- hR24-WB$_3$ (R$\bar{3}$m), (10$\bar{1}$0) face, 6.0-Å-thick slab: r²SCAN+SOC surface energy per unit area 3.66 J m⁻²
- CaZn$_3$Ga (I4mm), tin-for-gallium substitution, 1 in every 5 substituted: SOGGA near-Fermi-level density of states (DOS, window half-width ≈ 0.4 eV) 0.389 states/eV per atom
- Ir3Fe2Ni2 (Cmcm): GAM calculated band gap 0.00 eV
- Zr$_6$MnSnPb (P$\bar{6}$): HSE calculated band gap 0.00 eV
- IrNiSe$_4$ (C2/m), sulfur-for-selenium substitution (next to 2 Ir and 1 Ni), 1 in every 24 substituted: BEEF-vdW substitutional energy -0.07 eV
- CuAl3As2Se2 (P-4m2): HSE calculated width of the largest electronic gap close to E$_F$ 2.068 eV, calculated energy separation between the highest filled and lowest empty states 2.068 eV
- In$_4$HgTe$_3$ (P2/c), neutral indium monovacancy (next to 1 Hg and 5 Te), supercell of 32 atoms: HSE near-Fermi-level density of states (DOS, window half-width ≈ 0.4 eV) 0.319 states/eV per atom
- Ir$_5$CuAl$_4$ (P4/mmm): GGA-PBEsol compression modulus 250 GPa
- ZrNi$_2$Si$_2$ (I4/mmm): mBEEF near-Fermi-level density of states (DOS, window half-width ≈ 0.4 eV) 0.572 states/eV per atom
- GdAu2Si2 (I4/mmm), (100) surface, 8.5 Å film: BEEF-vdW (remark: doubtful: it includes the strain energy of another functional's geometry) surface energy per unit area 1.11 J m⁻²
- Zr2TiS6, neutral Zr vacancy in a sheet, 27-atom cell: MS2 (remark: doubtful) ionization energy 6.70 eV
- LaPt$_4$Ag (F$\bar{4}$3m), zinc-for-silver substitution, 1 in every 8 substituted: HSE near-Fermi-level density of states (DOS, window half-width ≈ 0.4 eV) 0.396 states/eV per atom